| formula | functional | remark | further energy gain over its best ordinary site (at a site where it displaces an atom of the sheet, at coarser settings) [eV] |
|---|---|---|---|
| one C atom on free-standing graphene with a divacancy whose 4 rim atoms are replaced by N and O in turn | r2SCAN+rVV10 | not checked against measurements | 4.02 |
| isolated P atom on free-standing pristine single-layer 1H-MoS2 | r2SCAN+rVV10 | not checked against measurements | 1.35 |